Computed values

DFT (r2SCAN) gives IrIn5 (space group Pmma, no. 51) a mean density of states in a window of roughly ±0.4 eV centred on E_F of 0.332 states/eV per atom.
HISS predicts that HfNb4N5(100) (space group I4/m, no. 87) (14.1 Å thick layer) has a calculated VBM–CBM gap of 0.00 eV.